## ordered Sn0.25Ge0.5Si0.25Se1.75S0.25 (No. 1)
PET-OMat-S (machine-learned potential) results
volume: 30.1 Å³ per atom